Simulation summary

formula, space group, system, theory, density of states within about 0.4 eV of the Fermi energy [states/eV per atom]
ordered Mo0.25W0.75Te2, Pm, -, r2SCAN+rVV10, 0.242
C15 HfZn2, Fd-3m, "Zn_Hf⁰ defect, supercell of 24 atoms", DFT (r2SCAN), 0.648